DFT results

Within LDA+U, ZnCa2O3 (Immm, orthorhombic) is found to have an elastic-constant Debye temperature TD of 555.2 K.
Al3InN2P2 (P3m1, trigonal) was studied in r2SCAN meta-GGA, where its elastic-constant Debye temperature TD equals 494.9 K.